According to rev-vdW-DF2//r2SCAN+rVV10, the reaction S(g) → S(surface) on initially bare Cu(111), after adsorbing 9.1 S per nm² (0.66 nm² cell) (remark: r2SCAN+rVV10 missed its lab check; a rebuilt layer, which a real surface needn't reach) has a mean reaction energy (from zero up to this coverage) of -4.11 eV.

According to HSE06//r2SCAN+rVV10, the reaction O(surface) + 2 HBr(g) → 2 Br(surface) + H2O(g) on initially clean monoclinic ZrO2(-111) with 5.3 × 10¹⁴ O atoms per cm² replaced, each by 2 Br atoms (periodic surface cell, 1.33 nm² in area) (remark: not checked against measurements; a rebuilt layer, which a real surface needn't reach) has a mean reaction energy (from zero up to this coverage) of -0.71 eV and a mean reaction energy (from 3.0 per nm² up to this coverage) of 0.36 eV.

At the rev-vdW-DF2//r2SCAN+rVV10 level, the reaction HCl(g) → Cl(surface) + 1/2 H2(g) on GaAs(110) surface carrying 4.4 adsorbed chlorine atoms per nm², with no adsorbates beforehand (periodic surface cell, 1.35 nm² in area) (remark: r2SCAN+rVV10 missed its lab check on metals; a rebuilt layer, which a real surface needn't reach) shows a mean reaction energy (from zero up to this coverage) of -0.89 eV.

According to r2SCAN+rVV10, the reaction O(surface) + H2S(g) → S(surface) + H2O(g) on initially bare amorphous HfO2, after replacing 10.0 O per nm² by S (1.20 nm² cell) (remark: not checked against measurements; a rebuilt layer, which a real surface needn't reach; one patch of a glass that a learned potential made; the slab may be too thin) has a mean reaction energy (from zero up to this coverage) of 0.53 eV and a mean reaction energy (from 7.5 per nm² up to this coverage) of 0.97 eV.

According to r2SCAN+rVV10, the reaction HCl(g) → HCl(surface, split or whole) on HCl/α-Al2O3(0001) adsorption system (7.3 molecules nm⁻², initially clean surface) (periodic surface cell, 1.37 nm² in area) (remark: not checked against measurements; a rebuilt layer, which a real surface needn't reach) has a mean reaction energy (from zero up to this coverage) of -1.58 eV and a mean reaction energy (from 5.1 per nm² up to this coverage) of -0.39 eV.

According to rev-vdW-DF2//r2SCAN+rVV10, the reaction N(surface) + 3 HCl(g) → 3 Cl(surface) + NH3(g) on β-Si3N4(10-10) slab, initially clean, following replacement of nitrogen by chlorine (3.0 N nm⁻², 3 Cl for each) (periodic surface cell, 1.32 nm² in area) (remark: not checked against measurements; a rebuilt layer, which a real surface needn't reach; this coverage is unstable against its neighbours, or a lower structure was missed) has a mean reaction energy (from zero up to this coverage) of -3.80 eV and a mean reaction energy (from 2.3 per nm² up to this coverage) of -1.29 eV.

According to RPBE//r2SCAN+rVV10, the reaction 1/2 Cl2(g) → Cl(surface) on Cl/O/Mo(110) (14.3 Cl nm⁻² adsorbed after ½ ML O in threefold hollows with 2×1 order) (periodic surface cell, 1.12 nm² in area) (remark: r2SCAN+rVV10 missed its lab check; a rebuilt layer, which a real surface needn't reach) has a mean reaction energy (from zero up to this coverage) of -1.12 eV and a mean reaction energy (from 10.7 per nm² up to this coverage) of -0.93 eV.

At the RPBE//r2SCAN+rVV10 level, the reaction H(surface) + 1/2 Cl2(g) → Cl(surface) + 1/2 H2(g) on H-terminated Si(111) (one H per top Si atom) with 7.8 H per nm² replaced by Cl (periodic surface cell, 1.15 nm² in area) (remark: r2SCAN+rVV10 missed its lab check on metals) shows a mean reaction energy (from zero up to this coverage) of -1.43 eV.

At the RPBE//r2SCAN+rVV10 level, the reaction Cl(g) → Cl(surface) on initially bare NiSi(010), in the setting Pnma, whose b is the shortest axis, after adsorbing 3.5 Cl per nm² (1.13 nm² cell) (remark: not checked against measurements; the starting surface has a lower form) shows a mean reaction energy (from zero up to this coverage) of -3.22 eV.

According to r2SCAN+rVV10, the reaction H(surface) + 1/2 Br2(g) → Br(surface) + 1/2 H2(g) on Si0.5Ge0.5(100)-(2×1), with one H on each dimer atom, after replacing 6.5 H per nm² by Br (1.23 nm² cell) (remark: this method missed its lab check on metals; one random arrangement of the alloy) has a mean reaction energy (from zero up to this coverage) of -1.35 eV.

At the rev-vdW-DF2//r2SCAN+rVV10 level, the reaction Br(g) → Br(surface) on Br/Ge(100), coverage 12.5 Br nm⁻², adsorbed on the clean p(2×2) buckled-dimer reconstruction (periodic surface cell, 1.28 nm² in area) (remark: r2SCAN+rVV10 missed its lab check on metals; a rebuilt layer, which a real surface needn't reach) shows a mean reaction energy (from zero up to this coverage) of -2.56 eV.

According to RPBE//r2SCAN+rVV10, the reaction H(g) → H(surface) on initially bare bixbyite In2O3(111), after adsorbing 20.3 H per nm² (1.78 nm² cell) (remark: not checked against measurements; a rebuilt layer, which a real surface needn't reach; electrons probably enter the slab's conduction band, so it's sensitive to the cell and method) has a mean reaction energy (from zero up to this coverage) of -2.27 eV.

According to rev-vdW-DF2//r2SCAN+rVV10, the reaction 1/2 H2(g) → H(surface) on initially bare TiN(100), after adsorbing 2.8 H per nm² (0.71 nm² cell) (remark: not checked against measurements) has a mean reaction energy (from zero up to this coverage) of 0.31 eV and a mean reaction energy (from 1.4 per nm² up to this coverage) of 0.35 eV.

At the r2SCAN+rVV10 level, the reaction HBr(g) → HBr(surface, split or whole) on initially bare MgO(100), after adsorbing 11.4 HBr per nm² (1.41 nm² cell) (remark: not checked against measurements; a rebuilt layer, which a real surface needn't reach) shows a mean reaction energy (from zero up to this coverage) of -1.11 eV and a mean reaction energy (from 8.5 per nm² up to this coverage) of -0.43 eV.

At the RPA@PBEsol//r2SCAN+rVV10 level, the reaction HCl(g) → HCl(surface, split or whole) on wurtzite ZnO(10-10) (initially clean) at a coverage of 8.9 HCl/nm² (periodic surface cell, 1.34 nm² in area) (remark: not checked against measurements; a rebuilt layer, which a real surface needn't reach) shows a mean reaction energy (from zero up to this coverage) of -1.57 eV.

According to RPBE//r2SCAN+rVV10, the reaction HBr(g) → Br(surface) + 1/2 H2(g) on RuAl(110) surface carrying 1.0 adsorbed bromine atoms per nm², with no adsorbates beforehand (periodic surface cell, 1.00 nm² in area) (remark: r2SCAN+rVV10 missed its lab check; r2SCAN+rVV10's magnetism here may be an artefact) has a mean reaction energy (from zero up to this coverage) of -1.25 eV.